Computed values

| crystal | system | theory | remark | net spin magnetization summed over all Al sites [electrons] | net spin magnetization summed over all Ge sites [electrons] | net spin magnetization summed over all O sites [electrons] |
|---|---|---|---|---|---|---|
| alpha-Al2O3 | Ge-on-Al substitution, spin-1/2 center with charge 0 and roughly C3 symmetry | DD-PBE0 on HSE06 geometries | this charge is never the stable one | 0.01 | 0.39 | 0.59 |